First-principles data

According to PBEsol on HSE06 geometries, the model's 33 Zn atoms bonded to four O in the amorphous InGaZn4O7 in a stack of amorphous Al2O3 on amorphous InGaZn4O7 (remark: atoms' shifts narrowly missed their lab check; one small model of the interface) has a mean initial-state Zn 2p binding energy shift relative to the average in the amorphous InGaZn$_4$O$_7$ interior of 0.12 eV, an initial-state Zn 2p XPS shift (minimum, referenced to the average peak position inside the amorphous InGaZn$_4$O$_7$ film) of -0.29 eV and a maximum initial-state Zn 2p XPS chemical shift, measured from the mean peak position inside the amorphous InGaZn$_4$O$_7$ of 0.62 eV. According to PBEsol on HSE06 geometries, the model's 15 Zn atoms bonded to four O in the amorphous InGa3Zn2O8 in a stack of amorphous HfO$_2$ on an amorphous InGa$_3$Zn$_2$O$_8$ substrate (remark: atoms' shifts narrowly missed their lab check; one small model of the interface) has a mean initial-state Zn 2p binding energy shift relative to the average in the amorphous InGa$_3$Zn$_2$O$_8$ interior of -0.05 eV, an initial-state Zn 2p XPS shift (minimum, referenced to the average peak position inside the amorphous InGa$_3$Zn$_2$O$_8$ film) of -0.61 eV and a maximum initial-state Zn 2p XPS chemical shift, measured from the mean peak position inside the amorphous InGa$_3$Zn$_2$O$_8$ of 0.45 eV. According to PBEsol on HSE06 geometries, the model's 12 Zn atoms bonded to four O in the amorphous InGaZnO4 in a stack of amorphous SiO2 on amorphous InGaZnO4 (model 2) (remark: atoms' shifts narrowly missed their lab check; one small model of the interface) has a mean initial-state Zn 2p binding energy shift relative to the average in the amorphous InGaZnO$_4$ interior of 0.25 eV, an initial-state Zn 2p XPS shift (minimum, referenced to the average peak position inside the amorphous InGaZnO$_4$ film) of -0.07 eV and a maximum initial-state Zn 2p XPS chemical shift, measured from the mean peak position inside the amorphous InGaZnO$_4$ of 0.53 eV. According to PBEsol on HSE06 geometries, the model's 16 Zn atoms bonded to four O in the amorphous In3GaZn2O8 in a stack of amorphous HfO$_2$ on an amorphous In$_3$GaZn$_2$O$_8$ substrate (remark: atoms' shifts narrowly missed their lab check; one small model of the interface) has a mean initial-state Zn 2p binding energy shift relative to the average in the amorphous In$_3$GaZn$_2$O$_8$ interior of 0.10 eV, an initial-state Zn 2p XPS shift (minimum, referenced to the average peak position inside the amorphous In$_3$GaZn$_2$O$_8$ film) of -0.33 eV and a maximum initial-state Zn 2p XPS chemical shift, measured from the mean peak position inside the amorphous In$_3$GaZn$_2$O$_8$ of 0.56 eV.